When the reaction N-H* + HfCl4 → N-HfCl3* + HCl at a full inhibitor layer of pivalic acid (bound by tBuCOOH + NH2* → C5H9O2* + NH3; 3.4 per nm²), less one molecule per cell, on amorphous Si<sub>3</sub>N<sub>4</sub> with 4.3 NH<sub>2</sub> and 4.3 NH per 100 Å² of surface (10 Pa gas pressure, 1.16 nm² cell) is calculated with transition-state theory on HSE06-D3(BJ)//r2SCAN+rVV10 (remark: not checked against measurements; from a constrained structure, not a true saddle; its edge-sharing tetrahedra may be unusually reactive; one patch of a glass that a learned potential made; the slab has a lower form; the true top may be higher; with estimated vibrations), the Arrhenius activation energy of the reaction from the adsorbed state (250 °C) is 1.77 eV, the log10 of the rate constant of the reaction from the adsorbed state in s⁻¹ (250 °C) is -4.0 and the log10 of the reaction probability per collision (250 °C) is -8.6.
When dissociative electron capture by gaseous MoCl(NH<sub>2</sub>) to give Mo(NH<sub>2</sub>)⁻ and atomic chlorine is calculated with ωB97M-V//ωB97X-D3(BJ) (remark: not checked against measurements), the thermochemical threshold energy at 0 K is 3.84 eV.
When a freestanding (110) film of cubic-phase CeO<sub>2</sub> (fluorite, space group Fm-3m) with a thickness of 8 cation layers (2 O replaced by NH on each surface per 42 Å² cell) is calculated with r2SCAN+rVV10 (remark: not checked against measurements), the mean bond length in cation layer 1 (counted from the surface, mean of both faces) is 2.303 Å, the mean bond length in cation layer 2 (counted from the surface, mean of both faces) is 2.368 Å, the mean bond length in cation layer 3 (counted from the surface, mean of both faces) is 2.350 Å and the mean bond length in cation layer 4 (counted from the surface, mean of both faces) is 2.350 Å.
When the gas-phase adduct of NbCl₅ with H₂O₂ preceding protonolysis to Nb(OOH)Cl₄ and HCl (spin multiplicity 1) is calculated with r2SCAN-D4//ωB97X-D3(BJ) (remark: not checked against measurements), the enthalpy at 298 K relative to the separated reactants is -62.8 kJ/mol.
When CH<sub>3</sub>C(CH)CH<sub>3</sub>(a) → CH<sub>3</sub>C(C)CH<sub>3</sub>(a) + H(a) on the Ni(111) facet is calculated with r2SCAN+rVV10//rev-vdW-DF2 (remark: the same calculation in rev-vdW-DF2 missed its lab check), the activation barrier from the adsorbed reactant is 0.33 eV.
When an In atom (neighbours O at 2.10, 2.19, 2.22, 2.27 and 2.28 Å; H at 1.89 Å; nearest metal In at 3.24 Å; 1.89 Å from the defect) at an O vacancy holding two H (charge 0; as two H on metals; the missing O was bonded to 2 In and 2 Zn; nearest metals In at 2.2 Å, In at 2.2 Å, Zn at 2.6 Å, Zn at 3.1 Å and In at 3.7 Å) in amorphous In-Ga-Zn-O (In:Ga:Zn = 2:1:2) is calculated with LAK ΔSCF on r2SCAN geometries (remark: not checked against measurements; a learned potential made the glass), the core-level In 3d binding-energy shift (relative to its element's mean in the defect-free film) is -0.07 eV.
We ran DFT (LDA) on polar orthorhombic (Pca21) Hf<sub>0.5</sub>Zr<sub>0.5</sub>O<sub>2</sub> with Ge on 6.25% of the cation sites and Ti on 6.25% of the cation sites (0 GPa, Hf<sub>14</sub>Zr<sub>14</sub>Ge<sub>2</sub>Ti<sub>2</sub>O<sub>64</sub> quasirandom supercell, single configuration) (remark: not checked against measurements; uncertain, as one strain is very soft) and found that its Hill bulk modulus is 200 GPa and its Hill shear modulus is 100 GPa.
We ran r2SCAN+rVV10 on a wurtzite-structured Al<sub>0.86</sub>Sc<sub>0.14</sub>N bulk crystal (ordered alloy with zigzag chains of the rarer cation, stress-free) (remark: not checked against measurements) and found that its spontaneous polarization normal to (0001) (counted from the layered hexagonal structure) is 123.4 μC/cm².